Be<sub>2</sub>Hg<sub>2</sub>MgSe<sub>3</sub>Te<sub>2</sub> (Cm)
functional: WC
remark: doubtful: it includes the strain energy of another functional's geometry
alloy formation enthalpy from the Cm parent compounds Hg<sub>2</sub>Be<sub>3</sub>Se<sub>3</sub>Te<sub>2</sub> and Hg<sub>2</sub>Mg<sub>3</sub>Se<sub>3</sub>Te<sub>2</sub>: 35.33 meV per atom